formula  space group  system  method  remark  result
Nb3Al  Pm-3n  randomly placed Nb atoms on Al sites, 6.2 per 100 lattice sites, or 25% of the Al sites, atoms at rest, averaged over directions  PBEsol + Kubo-Greenwood  may be somewhat high, as the method gives the perfect crystal a resistivity too  ρ$_{res}$ 59.8 micro-ohm cm; ratio of residual resistivity ρ$_0$ to defect content 9.6 μΩ cm per % of sites
W  Im-3m  randomly placed Zn atoms on W sites, 12.0 per 100 lattice sites, atoms at rest, averaged over directions  r2SCAN + Kubo-Greenwood on PBEsol geometries  spin-orbit coupling, which is left out, would probably raise it  ρ$_{res}$ 90.1 micro-ohm cm; ratio of residual resistivity ρ$_0$ to defect content 7.5 μΩ cm per % of sites
Si$_2$Ti  Fddd, No. 70  random substitution of titanium by rhenium, 11.9 per 100 lattice sites, or 36% of the Ti sites, atoms at rest, averaged over directions  PBEsol + Kubo-Greenwood  -  ρ$_{res}$ 247 micro-ohm cm; ratio of residual resistivity ρ$_0$ to defect content 21 μΩ cm per % of sites
Al  Fm-3m  randomly placed Ar atoms on Al sites, 2.9 per 100 lattice sites, atoms at rest, averaged over directions  PBEsol + Kubo-Greenwood  many defects may have changed form on relaxing  ρ$_{res}$ 9.7 micro-ohm cm; ratio of residual resistivity ρ$_0$ to defect content 3.4 μΩ cm per % of sites
Cu  Fm$\bar{3}$m, No. 225  random substitution of copper by germanium, 2.9 per 100 lattice sites, atoms at rest, averaged over directions  LDA + Kubo-Greenwood on PBEsol geometries  -  ρ$_{res}$ 7.4 micro-ohm cm; ratio of residual resistivity ρ$_0$ to defect content 2.6 μΩ cm per % of sites
AlNi$_3$  Pm$\bar{3}$m, No. 221  random substitution of nickel by aluminum, 12.0 per 100 lattice sites, or 16% of the Ni sites, begun with parallel moments, atoms at rest, averaged over directions, two spin channels in parallel  LDA + Kubo-Greenwood on PBEsol geometries  spin-orbit coupling, which is left out, would probably raise it; any ferromagnetism of this host is weak, and may not be real  ρ$_{res}$ 138 micro-ohm cm; ratio of residual resistivity ρ$_0$ to defect content 11 μΩ cm per % of sites
Ru  P6$_3$/mmc, No. 194  random substitution of ruthenium by manganese, 3.1 per 100 lattice sites, begun with parallel moments, atoms at rest, averaged over directions, two spin channels in parallel  r2SCAN + Kubo-Greenwood on PBEsol geometries  spin mixing could raise it; functionals differ widely on it; some moments ended antiparallel, which may not be the lowest order; this functional tends to overestimate metals' moments  ρ$_{res}$ 7.2 micro-ohm cm; ratio of residual resistivity ρ$_0$ to defect content 2.3 μΩ cm per % of sites
ScSi  Cmcm, No. 63  randomly located silicon vacancy defects (V_Si), 6.2 per 100 lattice sites, or 12% of the Si sites, begun with parallel moments, atoms at rest, averaged over directions, two spin channels in parallel  LDA + Kubo-Greenwood on PBEsol geometries  spin mixing could raise it; from only two cells; relaxed without spin  ρ$_{res}$ 119 micro-ohm cm; ratio of residual resistivity ρ$_0$ to defect content 19 μΩ cm per % of sites
Co  P6$_3$/mmc, No. 194  B atoms randomly occupying interstitial sites, 3.1 per 100 lattice sites, begun with parallel moments, atoms at rest, averaged over directions, two spin channels in parallel  r2SCAN + Kubo-Greenwood on PBEsol geometries  not checked against measurements; spin mixing could raise it; functionals differ widely on it; this functional tends to overestimate metals' moments  ρ$_{res}$ 14.7 micro-ohm cm; ratio of residual resistivity ρ$_0$ to defect content 4.7 μΩ cm per % of sites
ZrSi2  Cmcm  antisite disorder, long-range order parameter 0.76, where 1 is ordered and 0 random, atoms at rest, averaged over directions  LDA + Kubo-Greenwood on PBEsol geometries  not checked against measurements; the lattice partly rebuilt itself on relaxing  ρ$_{res}$ 196 micro-ohm cm
AlRu  Pm$\bar{3}$m, No. 221  random substitution of aluminum by zirconium, 6.1 per 100 lattice sites, or 12% of the Al sites, atoms at rest, averaged over directions  r2SCAN + Kubo-Greenwood on PBEsol geometries  -  ρ$_{res}$ 25.2 micro-ohm cm; ratio of residual resistivity ρ$_0$ to defect content 4.1 μΩ cm per % of sites
Ir  Fm$\bar{3}$m, No. 225  random substitution of iridium by bromine, 2.9 per 100 lattice sites, atoms at rest, averaged over directions  LDA + Kubo-Greenwood on PBEsol geometries  -  ρ$_{res}$ 14.8 micro-ohm cm; ratio of residual resistivity ρ$_0$ to defect content 5.1 μΩ cm per % of sites
SiTi  Pnma, No. 62  random substitution of silicon by fluorine, 6.2 per 100 lattice sites, or 12% of the Si sites, atoms at rest, averaged over directions  PBEsol + Kubo-Greenwood  may be somewhat high, as the method gives the perfect crystal a resistivity too; the host has few or slow carriers, so it may be off severalfold; many defects may have changed form on relaxing  ρ$_{res}$ 197 micro-ohm cm; ratio of residual resistivity ρ$_0$ to defect content 32 μΩ cm per % of sites
AlNi  Pm$\bar{3}$m, No. 221  random substitution of aluminum by zinc, 6.1 per 100 lattice sites, or 12% of the Al sites, atoms at rest, averaged over directions  PBEsol + Kubo-Greenwood  -  ρ$_{res}$ 2.5 micro-ohm cm; ratio of residual resistivity ρ$_0$ to defect content 0.41 μΩ cm per % of sites
Rh  Fm$\bar{3}$m, No. 225  random substitution of rhodium by iodine, 2.9 per 100 lattice sites, atoms at rest, averaged over directions  LDA + Kubo-Greenwood on PBEsol geometries  -  ρ$_{res}$ 12.7 micro-ohm cm; ratio of residual resistivity ρ$_0$ to defect content 4.4 μΩ cm per % of sites
Al$_2$Pt  Fm$\bar{3}$m, No. 225  chemical (antisite) disorder, long-range order parameter 0.74, where 1 is ordered and 0 random, atoms at rest, averaged over directions  r2SCAN + Kubo-Greenwood on PBEsol geometries  not checked against measurements; spin-orbit coupling, which is left out, would probably raise it  ρ$_{res}$ 44.2 micro-ohm cm